DFT results

PBEsol ΔSCF on r2SCAN+rVV10 geometries predicts that a Si atom (in Cl3Si; bonded to 3 Cl, and to Ga of the surface) of the adsorbed product of the step Si2Cl6 → SiCl3* + SiCl3* (SiCl3 = trichlorosilyl) on clean GaAs(110) slab (adsorbed at an areal density of 0.74/nm²) (remark: not checked against measurements; the product may have lower forms) has a core-level Si 2p3/2 binding-energy shift (relative to Si bonded to 3 Cl and Si in gaseous Si2Cl6) of -2.24 eV.
r2SCAN ΔSCF on r2SCAN+rVV10 geometries gives a Si atom (in Cl5Si2; bonded to 2 Cl and Si, and to N of the surface) of the adsorbed product of the step N-H* + Si2Cl6 → N-Si(SiCl3)Cl2* + HCl (SiCl3 = trichlorosilyl) on α-cristobalite-type SiO2(101) with a surface NH2 concentration of 4.9 × 10¹⁸ m⁻² (adsorbed at an areal density of 0.61/nm²) (remark: not checked against measurements; one of several forms of this termination; the surface is metastable, as it has a lower form; the product may have lower forms) a core-level Si 2p3/2 binding-energy shift (relative to Si bonded to 3 Cl and Si in gaseous Si2Cl6) of -2.11 eV, an initial-state part of the Si 2p3/2 shift (relative to Si bonded to 3 Cl and Si in gaseous Si2Cl6) of -1.50 eV and a final-state (screening) part of the Si 2p3/2 shift (relative to Si bonded to 3 Cl and Si in gaseous Si2Cl6) of -0.61 eV.
HSE06 ΔSCF on r2SCAN+rVV10 geometries predicts that a Si atom (bonded to H and 3 Cl, and to O of the surface) of intact adsorbed SiHCl3 on clean monoclinic ZrO2(-111) surface (adsorbed at an areal density of 0.75/nm²) (remark: not checked against measurements; at best metastable, as a reacted form is lower) has a core-level Si 2p3/2 binding-energy shift (relative to Si bonded to H and 3 Cl in gaseous SiHCl3) of -1.43 eV.
r2SCAN ΔSCF on r2SCAN+rVV10 geometries predicts that a Si atom (bonded to 2 H and 2 N, and to O of the surface) of intact adsorbed SiH2(NEt2)2 on hydroxylated monoclinic HfO2(-111), with 2.3 terminal OH and 2.3 bridging OH per nm² (coverage 0.57 per nm²) (remark: not checked against measurements) has a core-level Si 2p3/2 binding-energy shift (relative to Si bonded to 2 H and 2 N in gaseous SiH2(NEt2)2) of -0.42 eV, an initial-state part of the Si 2p3/2 shift (relative to Si bonded to 2 H and 2 N in gaseous SiH2(NEt2)2) of 0.86 eV and a final-state (screening) part of the Si 2p3/2 shift (relative to Si bonded to 2 H and 2 N in gaseous SiH2(NEt2)2) of -1.28 eV.
PBEsol ΔSCF on r2SCAN+rVV10 geometries gives a Si atom (bonded to 3 Cl, and to Cu of the surface) of intact adsorbed SiCl3 on adsorbate-free Cu(111) (adsorbed at an areal density of 1.14/nm²) (remark: not checked against measurements) a core-level Si 2p3/2 binding-energy shift (relative to Si bonded to 4 H in gaseous SiH4, after adding the adsorbate-free surface's work function) of -0.69 eV.
RPBE ΔSCF on r2SCAN+rVV10 geometries gives a Si atom (bonded to C and 3 Cl) of intact adsorbed SiMeCl3 on O(2×2)/Ru(0001) surface with hcp-site O at 1/4 ML coverage (adsorbed at an areal density of 0.99/nm²) (remark: not checked against measurements; at best metastable, as a reacted form is lower) a core-level Si 2p3/2 binding-energy shift (relative to Si bonded to C and 3 Cl in gaseous SiMeCl3, after adding the adsorbate-free surface's work function) of -1.27 eV.
RPBE ΔSCF on r2SCAN+rVV10 geometries gives a Si atom (in SiH3; bonded to 3 H, and to N of the surface) of the adsorbed product of the step N-H* + SiH3(NiPr2) → N-SiH3* + HNiPr2 on NH-terminated TiN(111) (1 ML of NH on the sites of the next N layer) (adsorbed at an areal density of 1.08/nm²) (remark: not checked against measurements; an idealized termination; the product may have lower forms; the hole is probably overscreened in this small cell) a core-level Si 2p3/2 binding-energy shift (relative to Si bonded to 3 H and N in gaseous SiH3(NiPr2), after adding the adsorbate-free surface's work function) of -2.99 eV.
r2SCAN ΔSCF on r2SCAN+rVV10 geometries predicts that a Si atom (in Cl2Si; bonded to 2 Cl, and to 2 O of the surface) of the adsorbed product of the step SiCl3* → SiCl2* + Cl* (earlier: Si2Cl6 dissociates at its bond to SiCl3; SiCl3 = trichlorosilyl) on unfunctionalized (10-10) face of ZnO in the wurtzite structure (adsorbed at an areal density of 0.75/nm²) (remark: not checked against measurements; the product may have lower forms) has a core-level Si 2p3/2 binding-energy shift (relative to Si bonded to 3 Cl and Si in gaseous Si2Cl6) of -1.13 eV, an initial-state part of the Si 2p3/2 shift (relative to Si bonded to 3 Cl and Si in gaseous Si2Cl6) of -0.40 eV and a final-state (screening) part of the Si 2p3/2 shift (relative to Si bonded to 3 Cl and Si in gaseous Si2Cl6) of -0.73 eV.
PBEsol ΔSCF on r2SCAN+rVV10 geometries predicts that a Si atom (in Cl3Si; bonded to 3 Cl, and to O of the surface) of reacted SiCl4 (split into Cl3Si (on O) and Cl (with no bond to the surface)) on Ta2O5 (amorphous, 4.7 surface OH per nm²) (adsorbed at an areal density of 0.79/nm²) (remark: not checked against measurements; one small patch, and a learned potential made the glass; the surface is metastable, as it has a lower form; other products may be lower) has a core-level Si 2p3/2 binding-energy shift (relative to Si bonded to 4 Cl in gaseous SiCl4) of -2.65 eV.
PBEsol ΔSCF on r2SCAN+rVV10 geometries predicts that a Si atom (in HISi; bonded to H and I, and to 2 O of the surface) of reacted SiH2I2 (split into H3IO2Si (with H2O2 from the slab, with no bond to the surface), H (on Ge) and I (on Ge)) on Ge(100)-(2×1):H,OH with one of each on every dimer and all OH along the same edge of the row (adsorbed at an areal density of 0.78/nm²) (remark: not checked against measurements; other products may be lower) has a core-level Si 2p3/2 binding-energy shift (relative to Si bonded to 2 H and 2 I in gaseous SiH2I2) of -1.30 eV.
r2SCAN ΔSCF on r2SCAN+rVV10 geometries gives a Si atom (in SiH3; bonded to 3 H, and to Si of the surface) of reacted Si2H6 (split into SiH3 (on Si) and SiH3 (on Ge)) on clean Si0.5Ge0.5(100)-p(2×2) with buckled dimers (adsorbed at an areal density of 0.82/nm²) (remark: not checked against measurements; one random arrangement of the alloy; other products may be lower) a core-level Si 2p3/2 binding-energy shift (relative to Si bonded to 3 H and Si in gaseous Si2H6) of -1.78 eV, an initial-state part of the Si 2p3/2 shift (relative to Si bonded to 3 H and Si in gaseous Si2H6) of 0.24 eV and a final-state (screening) part of the Si 2p3/2 shift (relative to Si bonded to 3 H and Si in gaseous Si2H6) of -2.02 eV.
RPBE ΔSCF on r2SCAN+rVV10 geometries predicts that a Si atom (in Cl3Si; bonded to 3 Cl, and to 3 Pd of the surface) of reacted Si2Cl6 (split into Cl3Si (on Pd), 2 × Cl (on Pd) and ClSi (on Pd)) on adsorbate-free Pd(111) (adsorbed at an areal density of 0.95/nm²) (remark: not checked against measurements; other products may be lower) has a core-level Si 2p3/2 binding-energy shift (relative to Si bonded to 3 Cl and Si in gaseous Si2Cl6, after adding the adsorbate-free surface's work function) of -2.82 eV.
RPBE ΔSCF on r2SCAN+rVV10 geometries gives a Si atom (bonded to 3 Cl, and to Ta of the surface) of intact adsorbed Si2Cl6 on clean (100) facet of the cubic polymorph of TaN (distorted structure) (adsorbed at an areal density of 0.65/nm²) (remark: not checked against measurements; the thin slab distorts; the surface is metastable, as it has a lower form; partly dissociated, with a bond stretched by over 18%; the slab is probably too thin, so it may be 0.4 eV off) a core-level Si 2p3/2 binding-energy shift (relative to Si bonded to 3 Cl and Si in gaseous Si2Cl6, after adding the adsorbate-free surface's work function) of -3.87 eV.
HSE06 ΔSCF on r2SCAN+rVV10 geometries gives a Si atom (in C3H9Si; bonded to 3 C, and to As of the surface) of the adsorbed product of the step SiMe3(NMe2) → SiMe3* + NMe2* on clean InAs(110) slab (adsorbed at an areal density of 0.64/nm²) (remark: not checked against measurements; the product may have lower forms) a core-level Si 2p3/2 binding-energy shift (relative to Si bonded to N and 3 C in gaseous SiMe3(NMe2)) of -0.95 eV.
RPBE ΔSCF on r2SCAN+rVV10 geometries predicts that a Si atom (in C3H9Si; bonded to 3 C, and to O of the surface) of the adsorbed product of the step SiMe3(NMe2) → SiMe3* + NMe2* on (110) surface of tungsten with a 2×1 superstructure of oxygen in threefold hollows at half-monolayer coverage (adsorbed at an areal density of 0.88/nm²) (remark: not checked against measurements; the product may have lower forms) has a core-level Si 2p3/2 binding-energy shift (relative to Si bonded to N and 3 C in gaseous SiMe3(NMe2), after adding the adsorbate-free surface's work function) of 0.28 eV.
RPBE ΔSCF on r2SCAN+rVV10 geometries gives a Si atom (bonded to 2 F, and to 2 Si of the surface) of intact adsorbed SiF2 on bare NiSi(010), in the setting Pnma, whose b is the shortest axis (coverage 0.89 per nm²) (remark: not checked against measurements; the thin slab distorts; the surface is metastable, as it has a lower form; at best metastable, as a reacted form is lower) a core-level Si 2p3/2 binding-energy shift (relative to Si bonded to 2 F in gaseous SiF2, after adding the adsorbate-free surface's work function) of -4.54 eV.